Simulation summary

Calculations on the (01-12) surface plane of Lu₃As₅O₁₂ in R3, No. 146 with DFT-r2SCAN yield a surface formation energy of 0.77 J/m².
With DFT-r2SCAN, we obtain for the (11-1) surface of Cu2HgSiTeS3 in Cm (remark: may be polar) a surface formation energy of 0.41 J/m².
Calculations on the (151) surface plane of ZrGeSi in Cmcm, No. 63 with DFT-PBEsol yield a surface formation energy of 1.59 J/m².
Calculations on the (221) surface plane of Fe₄ZrP₂ in P4₂/mnm, No. 136 with DFT-r2SCAN yield a surface formation energy of 1.79 J/m².
Calculations on the (0001) surface plane of AlTa₂ScB₄ in P6₃/mmc, No. 194 with DFT-r2SCAN yield a surface formation energy of 2.67 J/m².
Calculations on the (116) surface of SmNi3Ge3 in I4/mmm (no spin) with DFT-r2SCAN yield a surface formation energy of 1.12 J/m².
With r2SCAN+rVV10, we obtain for the (110) surface plane of Al₂TeS₂ in I4₁md, No. 109 a surface formation energy of 0.69 J/m².
With DFT-r2SCAN, we obtain for the (10-1) surface plane of Ta₂Cd₄O₉ in Cc, No. 9 a surface formation energy of 1.02 J/m².
With DFT-r2SCAN, we obtain for the (110) surface plane of Pd₆TaNa in P4/mmm, No. 123 a surface formation energy of 1.54 J/m².
With DFT-r2SCAN, we obtain for the (0001) surface plane of Bi₂O₃ in R3, No. 146 (remark: may be polar) a surface formation energy of 0.47 J/m².
With DFT-r2SCAN, we obtain for the (105) surface plane of In₇Pt₂Ca in I4/mmm, No. 139 a surface formation energy of 0.77 J/m².
Calculations on the (2-1-16) surface plane of Si₅O₂₅P₆ in R-3, No. 148 with r2SCAN+rVV10 yield a surface formation energy of 1.31 J/m².
Calculations on the (11-20) surface plane of In₂PtPd in P-3m1, No. 164 with DFT-r2SCAN yield a surface formation energy of 1.06 J/m².
Calculations on the (221) surface of CaAlB3O7 in Cmme with DFT-r2SCAN yield a surface formation energy of 1.14 J/m².
With DFT-r2SCAN, we obtain for the (110) surface plane of Nb₄BeS₄ in I4/mcm, No. 140 a surface formation energy of 0.01 J/m².
With DFT-r2SCAN, we obtain for the (001) surface of TiNi2Pt in P4/mmm (no spin) a surface formation energy of 2.57 J/m².
Calculations on the (001) surface plane of Al₂Ru₂Si in I4/mmm, No. 139 with DFT-r2SCAN yield a surface formation energy of 1.74 J/m².
Calculations on the (100) surface plane of Sc₂CdS₄ thiospinel with DFT-r2SCAN (remark: may be polar) yield a surface formation energy of 0.80 J/m².
Calculations on the (110) surface plane of Cd₁₄PbTe₁₆ in P-42m, No. 111 with r2SCAN+rVV10 yield a surface formation energy of 0.39 J/m².
Calculations on the (001) surface plane of Ru₂TbP₂ in I4/mmm, No. 139 with DFT-r2SCAN yield a surface formation energy of 1.24 J/m².
Calculations on the (101) surface of Zn12Sn5Si7N24 in P1 with DFT-r2SCAN yield a surface formation energy of 1.91 J/m².
With r2SCAN+rVV10, we obtain for the (10-1) surface plane of InCs₃S₃ in C2/m, No. 12 a surface formation energy of 0.27 J/m².
Calculations on the (100) surface plane of GaZnMgS₃Cl in Pc, No. 7 with DFT-r2SCAN yield a surface formation energy of 0.05 J/m².
Calculations on the (10-1) surface plane of Bi₈Pb₄TlNi₄ in Pm, No. 6 (no spin) with DFT-r2SCAN yield a surface formation energy of 0.15 J/m².
Calculations on the (114) surface plane of Cu₄Ac₃Ge₄ in Immm, No. 71 with DFT-r2SCAN yield a surface formation energy of 1.03 J/m².
With DFT-r2SCAN, we obtain for the (112) surface plane of Co₂Ti₂GeTe in I-42d, No. 122 (no spin) (remark: may be polar) a surface formation energy of 1.82 J/m².
With DFT-r2SCAN, we obtain for the (100) surface plane of BaGeAs₂O₆ in Pa-3, No. 205 (remark: perhaps lowered by a distortion) a surface formation energy of 0.47 J/m².
Calculations on the (001) surface plane of Mn₃B in P4₂/n, No. 86 with DFT-r2SCAN yield a surface formation energy of 2.29 J/m².
Calculations on the (011) surface of Ti3GeO8 in C222 with DFT-r2SCAN yield a surface formation energy of 0.99 J/m².
With r2SCAN+rVV10, we obtain for the (010) surface plane of AlGaZnTeSe₃ in P1, No. 1 a surface formation energy of 0.55 J/m².
With DFT-r2SCAN, we obtain for the (010) surface of Ga2AlP3 in Cmc21 a surface formation energy of 0.83 J/m².
With DFT-r2SCAN, we obtain for the (11-2) surface plane of monoclinic WCaSr₂O₆ a surface formation energy of 1.16 J/m².